formula  space group  case  theory  remark  result
Hf2ScNaO6  No. 25  at 4.5 GPa  PBEsol  doubtful  directional harmonic mean hole mass ⟨1/mh*⟩⁻¹ 1.826 mₑ
Li8SiGeO8  No. 38  -0.5% uniaxial strain along [010]  PBE+D3  doubtful  directional harmonic mean hole mass ⟨1/mh*⟩⁻¹ 2.977 mₑ
rutile SnO2  P42/mnm  -  LDA  -  directional harmonic mean hole mass ⟨1/mh*⟩⁻¹ 1.359 mₑ
Al3InO6  No. 146  -  LDA  -  directional harmonic mean hole mass ⟨1/mh*⟩⁻¹ 2.167 mₑ
zinc metatitanate  No. 12  -  PBE  doubtful  directional harmonic mean hole mass ⟨1/mh*⟩⁻¹ 2.367 mₑ
tetragonal strontium zirconium oxide  -  -0.8% uniaxial strain along [001]  BLYP  -  directional harmonic mean hole mass ⟨1/mh*⟩⁻¹ 2.323 mₑ; E_strained − E_unstrained 0.788 meV/atom; uniaxial stress σ (positive in tension) -2.200 GPa
SbB2N3  No. 12  -  LDA  doubtful  directional harmonic mean hole mass ⟨1/mh*⟩⁻¹ 1.044 mₑ
NaKBr2  No. 164  -  LDA  -  directional harmonic mean hole mass ⟨1/mh*⟩⁻¹ 1.062 mₑ
MoW3S2Se6  No. 156  -  GLLB-SC  -  directional harmonic mean hole mass ⟨1/mh*⟩⁻¹ 1.127 mₑ
BaCaHf2O6  P4/mmm  -  MS2  doubtful  directional harmonic mean hole mass ⟨1/mh*⟩⁻¹ 1.235 mₑ
beta-lead difluoride  -  at 2.5 GPa  PBE+D3(BJ)  doubtful  directional harmonic mean hole mass ⟨1/mh*⟩⁻¹ 4.828 mₑ
ScGaO3  P63/mmc  +2% biaxial strain in the (0001) plane, other dimensions held  PBEsol  -  directional harmonic mean hole mass ⟨1/mh*⟩⁻¹ 1.068 mₑ; average in-plane stress (tensile positive) 8.192 GPa
Hf2PbBaO6  No. 25  +2.4% uniaxial strain along [001]  PBEsol  doubtful  directional harmonic mean hole mass ⟨1/mh*⟩⁻¹ 1.548 mₑ
AlInSb2  No. 156  -1% biaxial strain in the (0001) plane  WC  -  directional harmonic mean hole mass ⟨1/mh*⟩⁻¹ 0.095 mₑ
zinc tin trioxide  No. 155  -  LDA+U  -  directional harmonic mean hole mass ⟨1/mh*⟩⁻¹ 1.734 mₑ; shear modulus (VRH average) 63.16 GPa; isotropic Young's modulus in the Voigt–Reuss–Hill (VRH) scheme 170.3 GPa; elastic stiffness constant C11 299.8 GPa; elastic stiffness constant C12 167.6 GPa
MoW3Te8  No. 187  -  PBEsol  doubtful  directional harmonic mean hole mass ⟨1/mh*⟩⁻¹ 0.504 mₑ